the reaction Mo(CH3)Cl* → MoCl* + CH3* on Mo(110) by rev-vdW-DF2 → Mo–C distance in the transition state, breaking bond 3.29 Å, magnitude of the imaginary frequency at the transition state in the rigid-slab approximation 65 cm-1, q_Bader(ads) at the TS -1.01 e, ZPE correction to the forward barrier -0.03 eV